[HSEsol] tetragonal Ni4Nb2TaHfSi8 (I4mm, #107), spins alternating (110) planes (remark: doubtful: it includes the strain energy of another functional's geometry): E − E(FM start) = 101.9 meV per Ni atom
[r2SCAN meta-GGA] tetragonal Ni3Pt5 (P4/mmm, #123), no spin (remark: doubtful: it includes the strain energy of another functional's geometry): E − E(FM start) = 171.4 meV per Ni atom